crystal, symmetry, case, method, remark, result
gas-phase protolysis Ir(MeCp)(cod) + HCl → Ir(cod)Cl + MeCpH, -, "MeCpH: 1-methylcyclopentadiene, cod: 1,5-cyclooctadiene", r²SCAN-D4//ωB97X-D3(BJ), the same calculation in ωB97M-V missed its lab check on activation energies; the saddle lies below the separated products, activation enthalpy ΔH‡ at 298 K for the singlet pathway from isolated reactants 75.2 kJ mol⁻¹
reactant complex (RC) of the protolysis Ir(CH2CHCH2)(CO)3(g) + HCOOH(g) → Ir(HCOO)(CO)3(g) + CH3CHCH2(g), -, singlet, ωB97M-V//ωB97X-D3(BJ), not checked against measurements, H − H(separated reactants) at 298 K -24.6 kJ mol⁻¹
cubic gallium monoarsenide, -, "H_i center, charge 0, spin 1/2, about C3v symmetry, nucleus: As with 4 Ga at 2.44 to 2.45 Å, 8.54 Å from the atom with the most spin, mean of 3 alike", HSE, this charge is never the stable one; the isotropic part lacks core polarization; in a test radical the isotropic part was over 25% off the all-electron value, "Fermi contact hyperfine constant of ⁷⁵As 44.2 MHz; b(⁷⁵As) (anisotropic hf term, A∥ = a + 2b) 2.85 MHz"
one H2O molecule on free-standing monolayer h-BN with a triangular nine-atom hole (six B and three N) whose 9 rim atoms each carry one H, -, -, RPBE-D3(0) on r²SCAN+rVV10 geometries, r2SCAN+rVV10 missed its lab check on the few such cases measured, "adsorption energy (in its physisorption well on the way in, negative if bound) -0.480 eV; E(in-pore minimum) − E(sheet) − E(free gas) -0.48 eV; adsorption energy (in its physisorption well on the way out, negative if bound) -0.390 eV"
gas-phase dissociation Mo(O)MeCl⁻ → MoOCl⁻ + CH3, -, -, ωB97M-V//ωB97X-D3(BJ), not checked against measurements; a ground state's spin is unsure, D(0 K) 2.93 eV
the aqueous cleavage of the In-O bond of In(OH)F(H2O)-OIn(OH)2(H2O) (a cluster model of In2O3) by HF with H3O⁺, -, "3 further explicit waters, etchant at 1 mol/L, its parts already together, a path on which the metal first binds the new group", ωB97M-V/SMD//B3LYP-D4, "this method missed its lab check; includes the metal's uptake of water; the metal may hold too few waters; forms with a further bridge, which can be much lower, were left out", "electronic energy of the reactant complex relative to the isolated reactants -201.7 kJ mol⁻¹; Eel(TS1, In-F formation) − Eel(separated reactants) -188.6 kJ mol⁻¹; electronic energy change from separated reactants to the intermediate in which the metal has gained a ligand other than water and the bond is still intact -228.5 kJ mol⁻¹; ΔE_elec of the In–O bond-breaking transition state TS2 vs. separated reactants -179.4 kJ mol⁻¹; relative electronic energy of the product complex (separated reactants set to zero) -185.7 kJ mol⁻¹"
"reaction in which OH⁻ cleaves the Ge–N bond of Ge(OH)3-NHGe(OH)3, a model fragment of an oxidised germanium nitride surface, in an aqueous medium", -, "3 further explicit waters, etchant at 1 mol/L, associative path", PBE0-D3(BJ)/SMD//B3LYP-D4, this method missed its lab check, Δ‡G at 25 °C (greatest increase from the reactants or any preceding local minimum) 24.3 kJ mol⁻¹; lg(k/s⁻¹) per bond from Eyring theory at 25 °C and c(etchant) = 1 mol/L 8.5
O vacancy decorated with 2 H atoms near the amorphous Al2O3/amorphous InGaZn4O7 interface, -, 0.2 Å into the amorphous InGaZn4O7 from interface 2, r²SCAN, one site in one model; the passivant doesn't stay bonded at the defect; this method missed its lab check, "O-H bond length, charge state +4 0.969 Å; harmonic O-H stretch frequency at charge +4 3632 cm⁻¹; O-H stretching-mode wavenumber including anharmonicity, charge state +4 3425 cm⁻¹; harmonic O–²H stretching frequency, charge state +4 2644 cm⁻¹; anharmonic O-D stretch wavenumber at charge state +4 2534 cm⁻¹"
gaseous SiF3(dmp), -, name: (3-dimethylaminopropyl)trifluorosilane, B2GP-PLYP-D3(BJ)//ωB97X-D3(BJ), not checked against measurements, ionization energy without geometry relaxation 9.93 eV; adiabatic ionisation energy to the rearranged cation 7.85 eV
O_i in amorphous InGaZnO4 with a low mass density of 5.53 g/cm³, -, "at a site where it rests at charge 0 as a peroxide ion, with O bonded to Ga at 1.91 Å, Zn at 2.02 Å, and O bonded to Zn at 1.90 Å, In at 2.20 Å", HISS, "a learned potential made the glass; not checked against measurements, and a related check on crystals missed; a single hole may be bound too weakly; one site in one model; includes a lasting rearrangement of the glass; a lower form of another sort isn't counted", effective electron–electron correlation energy U -1.00 eV
amorphous Al2O3 with 7.2 OH per nm², -, "reaction O-H* + MoO2Cl2 → O-MoO2Cl* + HCl at a full inhibitor layer of CF3C2H4SH (bound by CF3C2H4SH + OH* → C3H4SF3* + H2O; 2.7 per nm²), 1.11 nm² cell", optB88-vdW//r²SCAN+rVV10, not checked against measurements; one patch of a glass that a learned potential made; the separated products may be too high; the slab has a lower form, reaction energy between isolated reactants and isolated products -0.41 eV
monoclinic zirconium oxide, -, "Os_Zr center, net spin 1 μB at charge -1 and 0 μB at charge -2", HSE06 + one-dimensional multiphonon theory, "the carrier changes its orbital on the way; such values missed their lab check badly, and real capture can be far faster", "direct multiphonon-emission cross section for conduction-band electron capture at room temperature, q = -1 1.8e-16 cm²; direct multiphonon-emission cross section for conduction-band electron capture at 150 K, q = -1 5.7e-17 cm²; direct multiphonon-emission cross section for conduction-band electron capture at 450 K, q = -1 2.8e-16 cm²; direct multiphonon rate coefficient for electron capture at room temperature into the defect with initial charge q = -1 1.2e-09 cm³/s; Eσ for electron capture near 300 K, initial charge state q = -1 0.03 eV"
diamond cubic Si, Fd-3m, "vacancy of Si next to a vacancy of Si, charge -1, spin 1/2, about Cs symmetry, nucleus: Si with 4 Si at 2.36 Å, 9.69 Å from the atom with the most spin", r²SCAN on HSE06 geometries, the ground state is unsure; may not be the lowest state of this charge; may be spin-contaminated; not the lowest state that a search found, net spin within the atom's Voronoi cell -0.028 electrons
Cr at the coincidence interface of Cu(111) with O-terminated α-Al2O3(0001), -, "most stable interstitial site, one solute atom per 0.72 nm², matched at 13:4 surface cells, rotated by 13.9°, Al2O3 strained by -4.2% and -4.2%", r²SCAN, "not checked against measurements; an idealized interface, with no sites tried inside the Al2O3; the host has moments that may be an artifact; the boundary rebuilt around the solute", segregation energy relative to a substitutional site in bulk Cu (negative = favorable segregation) -3.97 eV
gas-phase dissociation GeMeEt⁺ → GeEt + CH3⁺, -, -, ωB97M-V//ωB97X-D3(BJ), not checked against measurements, D(0 K) 4.78 eV
interstitial O in the subsurface of Si-terminated tetragonal WSi2(112), -, "the most weakly bound atom of an adsorbed layer of 9.7 O atoms/nm² (8 per cell), with the others left on the surface, most stable site 2.15 to 4.3 Å deep", rev-vdW-DF2, "the layer reconstructs the surface, and other reconstructions may be lower", "O local vibrational mode (LVM) frequency, lowest of three, host frozen 275 cm⁻¹; middle of the three vibrational frequencies of O (host atoms fixed) 423 cm⁻¹; O vibrational frequency (highest of three modes, frozen lattice) 707 cm⁻¹"
N dopant at the O site of amorphous In-Zn-O with cation ratio In:Zn = 1:2, -, "at an O site originally bonded to Zn at 2.00 Å, In at 2.08 Å, Zn at 2.09 Å, In at 2.09 Å", HSE06 (relaxed in HSE06), "a learned potential made the glass; not checked against measurements, and a related check on crystals missed; one site in one model; may include the glass's own relaxation", transition level ε(+1/-1) measured from the VBM 1.78 eV
SiC, P63mc, "Al on C's site at the single Shockley stacking fault (3,1) on (0001), 4H polytype, Zhdanov numbers counted towards the Si face, charge -1", r²SCAN (VASP), not checked against measurements; uncertain by about 0.005 eV from the potential step across the fault, energy change on moving the guest from a bulk cubic site on its lower-energy side of the polar fault to the site nearest the fault plane (negative if bound) -0.092 eV
the sublimation Cu2(C8H17N2O)2(s) → Cu2(C8H17N2O)2(g) (C8H17N2O has SMILES COC(=NC(C)C)[N-]C(C)C), -, "molecular crystal, space group P-1, 4 formula units per primitive cell", r²SCAN-D4//rev-vdW-DF2, the same calculation in rev-vdW-DF2 missed its lab check on differences between like compounds, "sublimation energy at 0 K without ZPE 134.4 kJ mol⁻¹; enthalpy of sublimation at 298 K, estimated as the static sublimation energy minus 2RT 129.4 kJ mol⁻¹; van der Waals (D4) contribution to the static-lattice sublimation energy 88.6 kJ mol⁻¹"
clean GaN(0001) surface with gallium adatoms in a (2×2) arrangement, -, "neutral B atom on Ga's site, 1.05 nm² cell", HSE06-D3(BJ)//r²SCAN+rVV10, r2SCAN+rVV10 missed its lab check, "segregation energy from the fifth atomic layer to an adatom's place (negative if favourable) 0.89 eV; segregation energy from the fifth atomic layer to the top atomic layer (a site that bears an adatom) (negative if favourable) -0.49 eV; segregation energy from the fifth atomic layer to the top atomic layer (a threefold site) (negative if favourable) -0.80 eV; seg. energy (5th → 3rd atomic plane, negative if the 3rd is preferred) -0.23 eV"
wet-chemical scission of the tin silicate model compound Sn(OH)3–OSi(OH)3 at its Sn–O bond by aqueous H2O2 along a pathway that conserves the O–O bond, -, "3 further explicit waters, etchant at 1 mol/L, a path on which the metal first binds the new group", r²SCAN-D4/SMD//B3LYP-D4, "this method missed its lab check; the change with temperature is unreliable; the metal has fewer neighbors than in many solids, so may react far more easily than its film; the metal may hold too few waters; ωB97M-V's barriers on metals are below measured ones; forms with a further bridge, which can be much lower, were left out", lg(k/s⁻¹) per bond from Eyring theory at 80 °C and c(etchant) = 1 mol/L 5.8
orthorhombic ScSi (scandium monosilicide), No. 63, Sc_i center, GGA-PBEsol, the same calculation in r2SCAN missed its lab check on diffusion in compounds, "migration barrier along the a axis 0.81 eV; total activation enthalpy of diffusion along [100], ΔHf + ΔHm, at stoichiometry and 300 °C 6.27 eV; migration energy along the b axis 1.77 eV; E_f + Em for diffusion along [010], stoichiometric crystal at 300 °C 7.22 eV; migration barrier along c 0.85 eV; Q∥c (formation plus migration), stoichiometric crystal at 300 °C 6.30 eV"
the reaction HCl* + O* → OH* + Cl* on Ru(0001), -, -, harmonic transition-state theory on r²SCAN+rVV10//rev-vdW-DF2, the same calculation in rev-vdW-DF2 missed its lab check on barriers, "log10 of the reverse rate constant in s⁻¹ at 300 °C, per site at unit coverages 2.5"
zinc-blende boron monophosphide, No. 216, "As_B center, neutral", r²SCAN + T-matrix, "not checked against measurements; rough, as its electronic state depends on the k-points", phonon frequency at the scattering resonance 3.5 THz
sinoite (disilicon dinitride oxide), -, "hydrogen hopping between interstitial positions, path: the lowest for long-range travel along one line, charge +1", GGA-PBEsol, a rival form or path lies close; not checked against measurements, "lowest principal value of the elastic dipole difference, saddle point minus orientation-averaged ground state (positive = expansive) -1.0 eV; second-largest eigenvalue of the migration dipole tensor P_sad − ⟨Pgs⟩, ground state averaged over its orientations, positive sign for dilation 3.7 eV; highest principal value of the activation elastic dipole tensor (saddle point minus orientation-averaged ground state, positive for expansion) 7.0 eV"
Y in place of Hf paired with a vacancy of O at the 180° domain wall on (010) in polar orthorhombic (Pca21) Hf0.5Zr0.5O2, -, "with the tetragonal pattern kept and the polar layers in register, cations ordered in planes that alternate along c, charge +1, defect at (0, 0, 0) and (-0.25, -0.25, -0.25) of the non-polar parent's cell, 3-fold O site, one defect per 53 Å² of wall", LDA on r²SCAN+rVV10 geometries, "not checked against measurements; uncorrected for its images' field, which can attract the wall; the defect changes its form as the wall passes", absolute domain-to-domain energy difference of the defect 0.109 eV
conversion of adsorbed CH3C(CH2)(CH3)NH2 and adsorbed oxygen into adsorbed CH3C(CH)(CH3)NH2 and adsorbed OH on Mo(110), -, -, RPBE//rev-vdW-DF2, not checked against measurements, reaction energy at infinite separation of the adsorbed species 0.62 eV
polar dissociation of an isolated Zn(OH)2 molecule to Zn(OH)⁺ and OH⁻ by electron impact, -, -, PBE0-D3(BJ)//ωB97X-D3(BJ), not checked against measurements, thermochemical threshold Eth(0 K) 11.19 eV
SrZrO3 crystallized in a perovskite lattice, -, "(001) film at +2% biaxial strain, space group Pnma, pseudocubic axes a ≤ b", DFT-LDA, not checked against measurements, unit-cell dimension a 4.136 Å; b 4.136 Å; unit cell parameter c 3.999 Å; volume per f.u. 68.41 Å^3; avg. ∠M–X–M (X = anion linking MX₆ octahedra) 154.9 °
tetragonal TaAs (tantalum monoarsenide), No. 109, "freestanding (100) thin film (t = 0.52 nm), 3 atomic layers, 300 K, current along [010]", RPBE on rescaled r²SCAN geometries, not checked against measurements, ballistic conductance per unit width 2.96 G₀/nm; specific ballistic conductance Gb/A 0.440 ×10¹⁵ S/m²; per-area ballistic conductance ratio (G/A)/(G/A)_bulk 10.9; fraction of bulk conductivity at the same constant scattering time 5.43
YIr4B4, P42/n, r2SCAN structure, LAK + Boltzmann transport with a constant mean free path, the same calculation in r2SCAN missed its lab check; so anisotropic that a polycrystal's value can lie far from the mean, "295 K ordinary Hall coeff. (low field, B along a, − for electrons, + for holes) 6.07 ×10⁻¹⁰ m³/C; ordinary Hall coefficient R0 in the low-field limit (T = 295 K, H ∥ c, negative for electrons) -5.65 ×10⁻¹⁰ m³/C; ordinary RH at 295 K (low-field limit, directional average, negative if electron-like) 2.17 ×10⁻¹⁰ m³/C"
CH3C(O)OOH + SiH2(GeH3)2 → CH3COOH + SiH2(GeH3)(OGeH3) (in water), -, "undissociated molecules at 1 mol/L in pure water, no explicit solvent", PBE0-D3(BJ)/SMD//B3LYP-D4, checked against only a few measurements, G(products) − G(reactants) at 25 °C -397.6 kJ mol⁻¹